First-principles data

Crystal  Space group  System  Theory  Remark  Result  experimental value
indium nitride  F-43m, cubic  (110) surface plane, film 3.6 angstroms in thickness  WC  -  ionization energy 5.51 eV  -
In2TeSe  P63mc  sheet, 1 layer  r2SCAN+D3(BJ)  doubtful  electron affinity 4.03 eV  -
GeBiSbTe4  C2/m  -  MACE-MPA-0 (machine-learned potential)  doubtful: it includes the strain energy of another functional's geometry  formation energy -0.18 eV per atom  -
TiSSe  P3m1, trigonal  neutral Se self-interstitial (Se_i), 27-atom supercell, referenced to the pure elements  PBE+D3(BJ)  -  formation energy 2.51 eV  -
silver  Fm-3m, cubic  (110) surface plane, film 11.7 angstroms in thickness  DFT-PBE  -  density of states within about 0.2 eV of the Fermi level 0.335 states/eV per atom  -
MgZnO2  C2/m, monoclinic  (010) surface plane, film 7.5 angstroms in thickness  RPBE  doubtful: it includes the strain energy of another functional's geometry  surface energy 1.85 J/m²  -
NiClI  R3m, rhombohedral  freestanding sheet, 2 layers thick  PBE+D3(BJ)  -  largest spin moment on one atom 1.349 μB  -
bismuth telluride  -  neutral Te-site vacancy (VTe) (3-fold site) in a sheet, 35 atoms/cell  DFT-PBE  -  ionization energy 4.90 eV  -
Li3Bi  P63/mmc  (0001) surface, 16.9 Å film  DFT-PBEsol  -  surface energy 0.37 J/m²  -
MgZn4S5  R3m  (11-20) surface, 7.8 Å film  DFT-PBEsol  -  ionization energy 6.19 eV  -
CsCl-type ScRh  -  (110) surface plane, film 6.8 angstroms in thickness  MACE-MPA-0 (machine-learned potential)  -  surface energy 1.54 J/m²  -
TiN  P63/mmc  -  DFT-PBEsol  -  lattice constant a 2.910 Å; lattice constant c 5.065 Å  -
hafnium titanate  Pc, monoclinic  (010) surface plane, film 10.5 angstroms in thickness  LAK  -  electron affinity 4.63 eV  -
α-GeSe  Pnma  sheet, 2 layers  DFT-PBE  doubtful  hole mass (harmonic mean over directions) 0.214 m_e  -
WAlBi  I4mm  (100) surface, 3.5 Å film  PET-MAD-S 1.6 (machine-learned potential)  doubtful: the cells may differ in a second way, such as a distortion that only some of them made, so their differences needn't come from the stated change  surface energy 1.33 J/m²  -
Ti3InO6  R3, rhombohedral  -  revPBE  -  magnetic moment 0.30 μB per atom  -
Ca2Mg4AsBi3  P3m1  -  DFT (LDA)  -  calculated widest gap near the Fermi level 0.415 eV; calculated gap between filled and empty levels 0.415 eV  -
NiTi  P2_1/m, monoclinic  (010) surface plane, film 11.9 angstroms in thickness  DFT-PBE  doubtful: it includes the strain energy of another functional's geometry  surface energy 2.17 J/m²  -
SnCdTe2  R-3m, rhombohedral  (11-20) surface plane, film 6.5 angstroms in thickness  DFT-PBEsol  -  density of states within about 0.2 eV of the Fermi level 0.339 states/eV per atom  -
Al2GaB3N3P3  P31m, trigonal  (10-10) surface plane, film 9.6 angstroms in thickness  DFT-r2SCAN  -  calculated smallest direct gap 1.894 eV  -
wurtzite aluminum nitride  -  (10-10) surface plane, film 5.4 angstroms in thickness  HSE06@PBE  -  ionization energy 6.54 eV  AlN (P63mc): ionisation energy 9.5 eV (air-exposed epitaxial film, unchanged after sputter and anneal, synchrotron ARUPS)
dichromium carbide  P-3m1, trigonal  (10-10) surface plane, film 4.9 angstroms in thickness  DFT-PBEsol  doubtful  mean distance to the nearest neighbour 1.917 Å; distance between the film's outermost nuclei 3.315 Å; shortest distance between two atoms 1.886 Å  -
Si2SnGe  P4/mmm, tetragonal  -  DFT-PBEsol  doubtful  density of states within about 0.2 eV of the Fermi level 0.510 states/eV per atom; mean Fermi velocity 10.76 10⁵ m/s  -
Hg3O2Cl2  P2_1/c, monoclinic  (001) surface plane, film 16.0 angstroms in thickness  PBE+D4  doubtful: the cells may differ in a second way, such as a distortion that only some of them made, so their differences needn't come from the stated change  calculated band gap 1.59 eV  -